First-principles data

We ran r²SCAN with HSE06 band edges on a Cu vacancy in Cu2InAlS4 (copper indium aluminum sulfide) (space group I-4, tetragonal) (growth environment most conducive to this defect, lattice site 2c (0, 0.5, 0.25)) and found that its formation energy ΔEf with the Fermi level at the center of the bandgap is -0.05 eV. When N on O's site in calcite-type InBO3 (space group R-3c) (in the growth that favours it most) is calculated with r²SCAN with HSE06 band edges, the formation energy ΔEf with the Fermi level at the center of the bandgap is 2.39 eV.